| formula | symmetry | theory | result | measured |
|---|---|---|---|---|
| FeCoAl | I4mm | PBEsol | density ρ 6.888 g/cm³; avg. NN distance rNN 2.420 Å; a-axis length 2.792 Å; c-axis length 8.771 Å; ⟨d⟩ from the Al site to its 14 NNs 2.629 Å | - |
| Be12V | I4/mmm | r2SCAN | density ρ 2.449 g/cm³; avg. NN distance rNN 2.147 Å; a-axis length 7.220 Å; c-axis length 4.138 Å; ⟨d⟩ from the V site to its 20 NNs 2.635 Å | density 2.35 g/cm³ (specific gravity), a = 7.251, c = 4.186 Å (X-ray diffraction) |